{"formula": "amorphous 2:1:1 indium-gallium-zinc oxide", "case": "Ga atom (bonded to 4 O at 1.84 to 1.89 Å), defect-free, quenched sample 6", "xc": "LAK on r²SCAN geometries", "remark": "such values missed their lab check; a learned potential made the glass", "quadrupole interaction constant C_Q of the ⁷¹Ga nucleus [MHz]": -12.0}